- Ti3NbCN3 (space group #160): MACE-MPA-0 (machine-learned potential) shear modulus (VRH average) 161.1 GPa, Young's modulus (Voigt–Reuss–Hill average) 403.1 GPa, C11 471.4 GPa, C12 157.8 GPa, C13 182.0 GPa, C33 444.8 GPa
- B2 TaW: EAM (force field) shear modulus (VRH average) 103.2 GPa, Young's modulus (Voigt–Reuss–Hill average) 271.1 GPa, ΔE_mix vs. Im-3m Ta and Im-3m W 8.893 meV/atom, isotropic Poisson ratio (VRH) 0.314, polycrystalline longitudinal elastic wave velocity v_l 4.590 km s⁻¹, polycrystalline transverse sound velocity 2.390 km s⁻¹
- ScLaBiAlO6 (space group #146): MACE-MPA-0+D3(BJ) (machine-learned potential) shear modulus (VRH average) 78.83 GPa, Young's modulus (Voigt–Reuss–Hill average) 200.2 GPa, C11 283.2 GPa, C12 132.5 GPa, C13 74.99 GPa, C33 206.6 GPa
- ordered Ge0.1Si0.9 (space group #8): GGA-PBEsol shear modulus (VRH average) 60.64 GPa, Young's modulus (Voigt–Reuss–Hill average) 148.9 GPa, isotropic Poisson ratio (VRH) 0.228, empirical-model Hv 9.156 GPa